Calculated properties

- TaNbCo₃Al₃ (space group No. 99): SCAN (remark: doubtful: the average over energy may be far from the value at the Fermi level itself, and can even change the other way) mean density of states in a window of roughly ±0.2 eV centred on E_F 0.837 states/eV per atom
- TaW2Cu (space group Fm-3m): WC (remark: doubtful) mean density of states in a window of roughly ±0.2 eV centred on E_F 0.824 states/eV per atom
- ZrSe3 (space group P21/m), +0.75% shear strain between [010] and [100]: HSE06+D3 calculated min. direct gap 1.353 eV, ΔE vs. the undeformed cell 0.111 meV/atom, tangential stress 0.201 GPa
- Hf3Rh2PdAl3 (space group P-62m): PBEsol atomic volume 16.8 Å³ per atom